Relaxed structures from a DFT study of interstitial F in MgZnSe2 (P-4m2)

They can include metastable forms and reference structures, such as a clean host or a free molecule. Learned potentials proposed many of the starting structures, and made any amorphous part.

A periodic cell (FMg12Se24Zn12, charge +1), relaxed in r2SCAN+rVV10 with forces of up to 0.21 eV/Å left:
49
Lattice="-4.0806 -8.1612 -5.8158 4.0806 -8.1612 5.8158 -8.1612 4.0806 5.8158" pbc="T T T"
Zn -2.024 -10.24 -2.875
Zn -2.058 -6.148 -2.822
Se -2.048 -12.309 -1.566
Se -2.223 -8.2 -1.506
Se -2.028 -4.099 -1.472
Se -6.116 -6.152 -1.356
Se -6.063 -3.76 -1.226
F -6.14 -8.803 -0.897
Mg -7.843 -8.175 -0.109
Mg -4.416 -8.13 -0.148
Mg -0.116 -8.198 -0.025
Mg -8.218 -4.117 0.18
Mg -3.934 -4.095 0.217
Se 0.185 -14.331 1.291
Se -4.117 -10.211 1.416
Se 0.017 -10.28 1.465
Se -0.011 -6.17 1.517
Se -8.16 -6.212 1.597
Se -4.055 -6.215 1.593
Se -8.171 -2.045 1.644
Se -0.002 -2.034 1.553
Se -4.029 -1.979 1.674
Zn -2.002 -14.391 2.114
Zn -2.071 -10.162 2.676
Zn -1.992 -2.397 2.849
Zn -6.103 -10.264 2.877
Zn -2.021 -6.28 2.919
Zn -6.102 -6.136 2.944
Zn -6.133 -2.069 3.012
Se -5.986 -12.316 4.241
Se -6.036 -8.221 4.248
Se 2.092 -8.211 4.207
Se -2.036 -8.334 4.293
Se -2.097 -4.241 4.327
Se -6.173 -4.122 4.342
Se -5.968 -0.022 4.361
Mg 0.062 -8.308 5.699
Mg -8.11 -8.16 5.659
Mg -0.004 -4.079 5.729
Mg -4.071 -8.236 5.848
Mg -8.081 -0.032 5.827
Mg -4.138 -4.127 5.877
Se -0.112 -6.202 7.104
Se -4.039 -2.037 7.302
Se -4.043 -6.195 7.364
Zn -6.086 -2.074 8.639
Zn -6.107 -6.197 8.697
Zn -1.998 -6.212 8.741
Mg -4.002 -4.187 11.481

A periodic cell (FMg12Se24Zn12, charge +1), relaxed in HSE06 with forces of up to 0.11 eV/Å left:
49
Lattice="-4.0806 -8.1612 -5.8158 4.0806 -8.1612 5.8158 -8.1612 4.0806 5.8158" pbc="T T T"
Mg -4.123 -8.207 -5.645
Zn -2.038 -10.286 -2.774
Zn -5.912 -6.322 -2.683
Se -1.828 -4.156 -1.481
Se -2.117 -12.357 -1.371
Se -2.054 -8.243 -1.406
Se -6.083 -4.217 -1.43
Se -6.175 -8.328 -1.332
Mg -3.936 -4.309 -0.041
Mg -8.169 -4.154 0.026
Mg -0.042 -12.309 0.092
Mg -4.092 -8.316 0.123
Mg 0.006 -8.222 0.059
Mg 0.1 -4.208 0.224
Se -3.886 -2.259 1.454
Se -8.178 -2.051 1.492
Se 0.084 -14.327 1.644
Se -4.142 -10.348 1.647
Se -0.077 -10.267 1.592
Se -8.233 -6.16 1.558
Se -4.101 -6.241 1.589
Se 0.028 -2.106 1.636
Se -0.047 -6.264 1.658
Zn -6.016 -2.164 2.541
Zn -6.228 -10.044 2.927
Zn -6.175 -6.063 2.909
Zn -2.088 -10.335 2.994
Zn 1.929 -10.283 2.969
Zn -2.09 -6.243 2.993
Zn 2.027 -6.178 2.969
Zn -10.111 -2.149 3.019
Zn -1.97 -2.146 3.038
Se -5.305 0.604 3.118
Se -6.196 -3.942 4.226
Se 2.12 -8.244 4.321
Se -6.209 -12.049 4.407
Se -2.066 -8.286 4.372
Se -6.196 -8.065 4.353
Se -2.079 -4.206 4.391
F -6.284 -0.22 5.439
Mg 0.058 -8.435 5.717
Mg -4.395 0.041 5.735
Mg -4.127 -8.164 5.818
Mg -4.188 -3.933 5.759
Mg -0.099 -4.202 5.944
Se -4.361 -6.022 7.188
Se 0.24 -6.49 7.409
Se -4.147 -1.97 7.351
Zn -2.674 -5.665 8.786

A periodic cell (FMg12Se24Zn12, net moment 1 μB), relaxed in HSE06 with forces of up to 0.10 eV/Å left:
49
Lattice="-4.0806 -8.1612 -5.8158 4.0806 -8.1612 5.8158 -8.1612 4.0806 5.8158" pbc="T T T"
Mg -4.082 -8.182 -5.779
Zn -2.059 -10.223 -2.901
Zn -6.115 -6.223 -2.843
Zn -2.026 -6.188 -2.845
Se -2.038 -12.287 -1.531
Se -2.093 -8.209 -1.456
Se -6.047 -4.153 -1.502
Se -1.802 -4.141 -1.464
Se -6.27 -8.193 -1.379
Mg -0.024 -12.307 0.024
Mg -4.155 -8.227 0.044
Mg -0.039 -8.247 0.032
Mg -8.127 -4.173 -0.045
Mg -3.948 -4.196 -0.046
Mg 0.06 -4.129 0.348
Se -8.249 -2.127 1.449
Se -4.099 -6.175 1.549
Se -4.037 -2.145 1.461
Se 0.006 -14.321 1.584
Se -4.069 -10.275 1.552
Se 0.029 -10.284 1.564
Se -0.077 -6.296 1.634
Se -8.161 -6.104 1.569
Se -0.093 -1.964 1.647
Zn -6.168 -2.232 2.685
Zn -2.022 -10.277 2.922
Zn -6.11 -10.237 2.931
Zn -6.138 -6.138 2.929
Zn 2.065 -10.255 2.965
Zn -2.104 -6.221 2.978
Zn -2.112 -2.026 3.016
Se -5.789 -0.019 3.683
Se -6.127 -12.3 4.302
Se -2.066 -8.26 4.347
Se -6.153 -8.192 4.301
Se 2.059 -8.21 4.319
Se -6.173 -4.075 4.295
Se -2.06 -4.136 4.309
Mg -4.124 -8.212 5.815
Mg 0.008 -8.229 5.807
Mg -4.114 -4.06 5.783
Mg 0.005 -4.109 5.787
Mg -4.381 -0.025 5.931
F -6.244 -0.056 6.38
Se 0.049 -6.164 7.305
Se -4.16 -6.123 7.255
Se -4.05 -2.115 7.378
Zn -2.103 -5.97 8.519
Zn -6.119 -2.094 8.71

A periodic cell (FMg12Se24Zn12, charge -1), relaxed in HSE06 with forces of up to 0.12 eV/Å left:
49
Lattice="-4.0806 -8.1612 -5.8158 4.0806 -8.1612 5.8158 -8.1612 4.0806 5.8158" pbc="T T T"
Zn -6.191 -6.013 -2.859
Se -2.019 -12.207 -1.537
Se -6.121 -8.134 -1.549
Se -2.022 -8.138 -1.534
Se -2.088 -4.084 -1.518
Se -6.308 -4.037 -1.401
Mg -4.056 -12.224 -0.025
Mg -0.008 -8.161 0.009
Mg -8.163 -8.123 -0.049
Mg -4.064 -8.113 -0.048
Mg -4.158 -4.056 -0.035
Mg -0.034 -4.103 -0.022
Mg -11.911 -4.047 0.154
Mg -8.525 -4.041 0.152
F -10.22 -4.014 1.116
Se -4.031 -10.152 1.454
Se -8.087 -6.166 1.529
Se -4.048 -6.093 1.506
Se 0.057 -6.126 1.531
Se -0.054 -2.116 1.527
Se -4.082 -2.026 1.51
Se -8.099 -1.919 1.538
Se -0.109 -14.159 1.555
Se 0.013 -10.178 1.559
Zn -6.114 -10.162 2.767
Zn -10.195 -6.073 2.828
Zn -10.22 -2.047 2.807
Zn -2.047 -10.233 2.943
Zn -6.077 -6.124 2.911
Zn -1.999 -6.108 2.884
Zn -6.102 -1.989 2.92
Zn -2.058 -2.044 2.908
Zn 2.058 -10.163 2.972
Se -6.129 -12.223 4.016
Se -6.101 -8.184 4.271
Se -1.975 -8.146 4.279
Se -6.131 -4.062 4.286
Se -2.046 -4.082 4.306
Se -6.138 0.065 4.279
Se 2.225 -8.15 4.38
Mg 0.106 -8.17 5.768
Mg -8.15 -8.108 5.807
Mg -4.041 -8.146 5.758
Mg -4.099 -4.068 5.805
Se -4.144 -6.126 7.272
Se 0.007 -6.13 7.268
Se -4.114 -2 7.265
Zn -2.065 -6.125 8.583
Zn -6.07 -2.054 8.785

A periodic cell (FMg12Se24Zn12, net moment 1 μB), relaxed in HSE06:
49
Lattice="-4.0806 -8.1612 -5.8158 4.0806 -8.1612 5.8158 -8.1612 4.0806 5.8158" pbc="T T T"
Mg -4.059 -8.123 -5.405
Zn -2.045 -6.054 -2.897
Zn -6.198 -6.008 -2.781
Se -1.996 -12.224 -1.493
Se -6.139 -8.13 -1.508
Se -2.012 -8.124 -1.536
Se -2.078 -4.052 -1.445
Se -6.285 -4.009 -1.377
Mg -4.057 -8.085 -0.055
Mg -4.057 -12.228 -0.021
Mg -0.003 -8.15 0.021
Mg -8.192 -8.087 -0.034
Mg -4.16 -4.056 0.032
Mg -0.024 -4.085 0.041
Mg -8.491 -4.033 0.104
F -10.362 -4.02 0.494
Se -3.991 -10.145 1.442
Se -8.138 -6.124 1.541
Se -4.059 -6.104 1.539
Se -4.097 -2.01 1.54
Se 0.039 -10.166 1.575
Se 0.055 -6.13 1.563
Se -8.157 -1.953 1.561
Se -0.093 -14.107 1.672
Se -0.063 -2.145 1.66
Zn -6.123 -10.019 2.666
Zn -2.013 -10.222 2.948
Zn -10.18 -6.108 2.912
Zn -6.109 -6.106 2.909
Zn -2.008 -6.114 2.907
Zn -6.136 -2.013 2.922
Zn 2.077 -10.198 2.978
Zn -2.108 -2.061 2.983
Se -5.747 -12.24 3.645
Se -6.115 -8.174 4.272
Se -1.956 -8.155 4.295
Se -6.14 -4.066 4.292
Se -2.058 -4.103 4.345
Se -6.169 0.049 4.292
Se 2.293 -8.147 4.361
Mg -4.042 -8.195 5.745
Mg 0.138 -8.194 5.756
Mg -8.129 -8.112 5.846
Mg -4.115 -4.075 5.812
Se -4.167 -6.161 7.25
Se 0.056 -6.143 7.275
Se -4.132 -1.986 7.25
Zn -2.084 -6.291 8.485
Zn -6.065 -2.026 8.781

A periodic cell (FMg12Se24Zn12, charge +1), relaxed in DD-RSH-CAM with forces of up to 0.19 eV/Å left:
49
Lattice="-4.0806 -8.1612 -5.8158 4.0806 -8.1612 5.8158 -8.1612 4.0806 5.8158" pbc="T T T"
Mg -4.12 -8.201 -5.643
Zn -2.038 -10.292 -2.773
Zn -5.918 -6.322 -2.675
Se -1.816 -4.157 -1.462
Se -2.12 -12.363 -1.351
Se -2.06 -8.245 -1.396
Se -6.078 -4.212 -1.416
Se -6.18 -8.33 -1.311
Mg -3.929 -4.307 -0.04
Mg -8.166 -4.154 0.025
Mg -0.039 -12.308 0.092
Mg -4.094 -8.319 0.124
Mg 0.002 -8.218 0.059
Mg 0.125 -4.208 0.219
Se -3.886 -2.265 1.442
Se -8.236 -6.164 1.539
Se -8.177 -2.052 1.475
Se 0.076 -14.322 1.637
Se -4.142 -10.352 1.638
Se -0.078 -10.265 1.576
Se -0.043 -6.259 1.646
Se -4.103 -6.243 1.572
Se 0.03 -2.106 1.617
Zn -6.017 -2.15 2.553
Zn -6.231 -10.046 2.925
Zn -6.177 -6.06 2.907
Zn -2.087 -10.331 2.996
Zn 1.93 -10.29 2.966
Zn -2.091 -6.244 2.99
Zn 2.03 -6.181 2.97
Zn -10.11 -2.147 3.016
Zn -1.97 -2.145 3.037
Se -5.307 0.611 3.115
Se -6.199 -3.935 4.239
Se 2.124 -8.249 4.334
Se -6.203 -12.046 4.426
Se -2.063 -8.283 4.39
Se -6.196 -8.064 4.361
Se -2.081 -4.209 4.402
F -6.279 -0.22 5.439
Mg 0.061 -8.44 5.719
Mg -4.41 0.037 5.731
Mg -4.129 -8.165 5.817
Mg -4.19 -3.937 5.757
Mg -0.103 -4.199 5.944
Se -4.36 -6.026 7.171
Se -4.15 -1.973 7.331
Se 0.229 -6.495 7.402
Zn -2.681 -5.653 8.785

A periodic cell (FMg12Se24Zn12, net moment 1 μB), relaxed in DD-RSH-CAM with forces of up to 0.16 eV/Å left:
49
Lattice="-4.0806 -8.1612 -5.8158 4.0806 -8.1612 5.8158 -8.1612 4.0806 5.8158" pbc="T T T"
Mg -4.083 -8.175 -5.777
Zn -2.06 -10.221 -2.91
Zn -6.119 -6.22 -2.836
Zn -2.025 -6.19 -2.839
Se -2.031 -12.285 -1.529
Se -6.042 -4.147 -1.483
Se -2.095 -8.213 -1.439
Se -1.783 -4.143 -1.44
Se -6.283 -8.187 -1.35
Mg -8.131 -4.173 -0.052
Mg -0.023 -12.306 0.022
Mg -0.045 -8.251 0.035
Mg -4.161 -8.221 0.041
Mg -3.934 -4.193 -0.049
Mg 0.07 -4.125 0.378
Se -8.252 -2.135 1.435
Se -4.031 -2.148 1.444
Se -4.07 -10.27 1.538
Se -4.1 -6.169 1.535
Se -8.163 -6.103 1.55
Se 0.005 -14.315 1.574
Se 0.032 -10.287 1.554
Se -0.079 -6.301 1.625
Se -0.1 -1.954 1.639
Zn -6.166 -2.275 2.668
Zn -2.022 -10.275 2.924
Zn -6.113 -10.238 2.928
Zn -6.141 -6.149 2.926
Zn 2.068 -10.257 2.973
Zn -2.106 -6.217 2.982
Zn -2.118 -2.019 3.029
Se -5.762 -0.034 3.663
Se -6.131 -12.302 4.314
Se -6.15 -8.197 4.319
Se 2.056 -8.207 4.34
Se -6.178 -4.087 4.309
Se -2.062 -4.133 4.327
Se -2.068 -8.257 4.361
Mg -4.12 -8.217 5.819
Mg 0.004 -8.221 5.811
Mg -4.119 -4.07 5.781
Mg 0.017 -4.099 5.779
Mg -4.416 -0.028 5.94
F -6.256 -0.053 6.371
Se -4.159 -6.128 7.245
Se 0.057 -6.145 7.281
Se -4.052 -2.12 7.358
Zn -2.09 -5.953 8.5
Zn -6.118 -2.096 8.706

A periodic cell (FMg12Se24Zn12, charge -1), relaxed in DD-RSH-CAM with forces of up to 0.25 eV/Å left:
49
Lattice="-4.0806 -8.1612 -5.8158 4.0806 -8.1612 5.8158 -8.1612 4.0806 5.8158" pbc="T T T"
Zn -6.194 -6.012 -2.857
Se -2.019 -12.198 -1.537
Se -6.118 -8.133 -1.539
Se -2.018 -8.137 -1.511
Se -2.092 -4.097 -1.514
Se -6.312 -4.037 -1.383
Mg -4.051 -12.224 -0.029
Mg -0.002 -8.159 0.01
Mg -8.162 -8.124 -0.048
Mg -4.064 -8.113 -0.046
Mg -4.159 -4.061 -0.033
Mg -0.039 -4.105 -0.026
Mg -11.896 -4.046 0.164
Mg -8.538 -4.04 0.162
F -10.219 -4.016 1.12
Se -4.034 -10.156 1.441
Se -0.11 -14.15 1.545
Se 0.012 -10.175 1.549
Se -8.083 -6.173 1.519
Se -4.047 -6.095 1.496
Se 0.055 -6.126 1.519
Se -0.056 -2.123 1.513
Se -4.081 -2.028 1.495
Se -8.098 -1.911 1.528
Zn -6.116 -10.154 2.769
Zn -10.195 -6.061 2.82
Zn -10.221 -2.061 2.803
Zn -2.052 -10.237 2.943
Zn -6.078 -6.123 2.91
Zn -1.999 -6.106 2.886
Zn -6.1 -1.991 2.918
Zn -2.054 -2.041 2.904
Zn 2.062 -10.167 2.973
Se -6.13 -12.222 4.017
Se -6.106 -8.178 4.286
Se -1.972 -8.147 4.289
Se -6.129 -4.063 4.294
Se -2.044 -4.079 4.317
Se -6.139 0.059 4.294
Se 2.229 -8.152 4.395
Mg 0.108 -8.169 5.772
Mg -8.156 -8.105 5.805
Mg -4.041 -8.143 5.755
Mg -4.097 -4.065 5.802
Se -4.142 -6.12 7.259
Se 0.006 -6.126 7.258
Se -4.112 -2.002 7.253
Zn -2.068 -6.132 8.587
Zn -6.069 -2.057 8.783

A periodic cell (FMg12Se24Zn12, net moment 1 μB), relaxed in DD-RSH-CAM with forces of up to 0.27 eV/Å left:
49
Lattice="-4.0806 -8.1612 -5.8158 4.0806 -8.1612 5.8158 -8.1612 4.0806 5.8158" pbc="T T T"
Mg -4.046 -8.122 -5.4
Zn -2.045 -6.057 -2.902
Zn -6.201 -6.005 -2.78
Se -1.996 -12.22 -1.482
Se -6.136 -8.129 -1.494
Se -2.011 -8.123 -1.522
Se -2.082 -4.055 -1.432
Se -6.294 -4.008 -1.357
Mg -4.055 -8.087 -0.054
Mg -4.055 -12.228 -0.023
Mg -8.191 -8.088 -0.035
Mg -0.003 -8.15 0.022
Mg -4.164 -4.055 0.03
Mg -0.028 -4.087 0.041
Mg -8.5 -4.033 0.112
F -10.36 -4.02 0.497
Se -3.991 -10.147 1.429
Se -8.137 -6.126 1.526
Se -4.06 -6.103 1.522
Se -8.156 -1.951 1.544
Se -4.096 -2.01 1.524
Se 0.039 -10.165 1.561
Se 0.056 -6.13 1.551
Se -0.065 -2.146 1.644
Se -0.095 -14.106 1.659
Zn -6.124 -10.008 2.662
Zn -2.015 -10.224 2.95
Zn -10.181 -6.104 2.908
Zn -6.109 -6.105 2.909
Zn -2.009 -6.114 2.907
Zn -6.136 -2.014 2.921
Zn 2.076 -10.198 2.979
Zn -2.108 -2.061 2.985
Se -5.734 -12.24 3.651
Se -6.116 -8.172 4.289
Se -1.952 -8.155 4.31
Se -6.141 -4.066 4.307
Se -6.17 0.047 4.31
Se 2.303 -8.148 4.381
Se -2.056 -4.104 4.359
Mg -4.041 -8.193 5.743
Mg 0.142 -8.193 5.756
Mg -8.132 -8.11 5.847
Mg -4.115 -4.076 5.811
Se -4.169 -6.159 7.236
Se -4.136 -1.989 7.235
Se 0.056 -6.141 7.258
Zn -2.084 -6.303 8.479
Zn -6.065 -2.027 8.784
